{"formula": "HfPtSi", "sg": "F-43m", "xc": "DFT (LDA)", "directionally averaged hole effective mass (harmonic mean) [m₀]": 0.451, "polycrystalline shear modulus in the Voigt-Reuss-Hill approximation [GPa]": 72.84, "isotropic Young's modulus in the Voigt–Reuss–Hill (VRH) scheme [GPa]": 193.0, "single-crystal elastic constant C11 [GPa]": 255.5, "single-crystal elastic constant C12 [GPa]": 147.4}
{"formula": "ordered Sn0.375Si0.625", "sg": "No. 215", "xc": "DFT (LDA)", "directionally averaged hole effective mass (harmonic mean) [m₀]": 0.178, "polycrystalline shear modulus in the Voigt-Reuss-Hill approximation [GPa]": 47.16, "isotropic Young's modulus in the Voigt–Reuss–Hill (VRH) scheme [GPa]": 116.3, "single-crystal elastic constant C11 [GPa]": 119.2, "single-crystal elastic constant C12 [GPa]": 49.42}
{"formula": "Cu2ZnGa2Se5", "sg": "No. 8", "xc": "r2SCAN+SOC", "remark": "doubtful: the gap is so narrow that the bands may be inverted", "directionally averaged hole effective mass (harmonic mean) [m₀]": 0.182}
{"formula": "Y2MoO6", "sg": "I-42m", "xc": "DFT (r2SCAN)", "remark": "doubtful", "directionally averaged hole effective mass (harmonic mean) [m₀]": 2.295}